Relaxed structures from a DFT study of the aqueous cleavage of the Ge-H bond of GeH2(GeH3)-H (a cluster model of germanium) by F⁻ with NH4⁺; 3 further explicit waters, its parts already together

They can include metastable forms and fragments. Learned potentials proposed many of the starting structures.

The reactants' complex (1 F, 2 Ge, 16 H, 1 N and 3 O atoms, singlet), relaxed in B3LYP-D4 in a continuum of water:
23
pbc="F F F"
Ge 0.68 2.838 -0.87
Ge 0.996 0.63 -1.841
H 1.14 -0.44 -0.746
F -0.149 -0.714 2.268
N -0.168 -2.717 0.599
O -2.022 0.425 0.877
O -2.165 -1.505 -1.056
O 2.103 0.604 2.259
H 0.763 3.93 -1.956
H -0.698 2.954 -0.183
H 1.765 3.124 0.19
H 2.274 0.61 -2.707
H -0.198 0.255 -2.744
H -0.456 -3.6 1.031
H -0.876 -2.421 -0.11
H -0.103 -1.941 1.332
H 0.739 -2.848 0.142
H -1.674 1.266 0.543
H -1.289 0.044 1.44
H -1.755 -1.16 -1.863
H -2.159 -0.74 -0.424
H 2.02 1.287 1.578
H 1.234 0.119 2.243

The products' complex (1 F, 2 Ge, 16 H, 1 N and 3 O atoms, singlet), relaxed in B3LYP-D4 in a continuum of water:
23
pbc="F F F"
Ge -0.048 -1.008 1.462
Ge 1.453 0.268 0.038
H 2.454 0.863 3.897
F 1.644 -1.758 -0.988
N -0.58 -1.812 -2.317
O 1.198 2.042 0.751
O -1.438 2.317 0.308
O -2.166 0.437 -1.566
H 0.72 -2.145 2.171
H -0.692 -0.12 2.551
H -1.184 -1.651 0.642
H 1.026 0.688 -1.374
H 2.967 0.115 0.266
H -0.413 -1.791 -3.328
H -1.119 -2.654 -2.094
H 0.356 -1.827 -1.788
H -1.132 -0.97 -2.041
H 1.412 2.067 1.696
H 2.223 0.502 3.267
H -1.896 2.11 1.136
H -0.466 2.264 0.533
H -1.871 1.103 -0.893
H -2.449 0.963 -2.329
